Computed values

compound  method  remark  result
AgGaS2 (101) [I-42d]/AgAlS2 (101) [I-42d]  HSE06 hybrid DFT  not checked against measurements  valence-band edge of AgGaS2 above that of AgAlS2 0.30 eV; conduction-band edge of AgGaS2 above that of AgAlS2 -0.61 eV
MgSiAs2 (101) [I-42d]/AgAlSe2 (101) [I-42d], fit 3  r²SCAN+rVV10  this method missed its lab check  valence-band edge of MgSiAs2 above that of AgAlSe2 -0.06 eV; conduction-band edge of MgSiAs2 above that of AgAlSe2 -0.39 eV